First-principles data

## ZrSnTe10, free-standing 2D crystal
HSE06 hybrid DFT results
remark: doubtful: this k-mesh is coarse for a metal
E_vac − EF: 5.35 eV

## W3GeSi5 (Fmm2), (010) surface, 6.9 Å film
DFT (PBE) results
E_vac − EF: 4.35 eV